Simulation summary

HSE06 with r²SCAN's spin-orbit shift run on PtSTe on Mo0.25W0.75Se2 finished: calculated Eg(bottom layer) = 1.74 eV, calculated Eg(top layer) = 1.23 eV
HSE06 with r²SCAN's spin-orbit shift run on GaGeTe/Mo0.25W0.75S2 bilayer finished: calculated Eg(bottom layer) = 2.05 eV, calculated Eg(top layer) = 1.58 eV
HSE06 with r²SCAN's spin-orbit shift run on GeS/MoTe2 bilayer finished: calculated Eg(bottom layer) = 1.37 eV, calculated Eg(top layer) = 2.38 eV
HSE06 with r²SCAN's spin-orbit shift run on HfSeS/MoTe2 bilayer finished: calculated Eg(bottom layer) = 1.37 eV, calculated Eg(top layer) = 1.41 eV
HSE06 with r²SCAN's spin-orbit shift run on Bi2Se3/SiH bilayer finished: calculated Eg(bottom layer) = 2.91 eV, calculated Eg(top layer) = 0.915 eV
HSE06 with r²SCAN's spin-orbit shift run on InOCl/ZrNI bilayer (remark: unreliable, as it has next to no gap) finished: calculated Eg(bottom layer) = 1.17 eV, calculated Eg(top layer) = 4.25 eV
HSE06 with r²SCAN's spin-orbit shift run on PtTe2/PtSTe bilayer finished: calculated Eg(bottom layer) = 1.23 eV, calculated Eg(top layer) = 0.646 eV
HSE06 with r²SCAN's spin-orbit shift run on CdPSe3/ZrS2 bilayer finished: calculated Eg(bottom layer) = 1.98 eV, calculated Eg(top layer) = 2.37 eV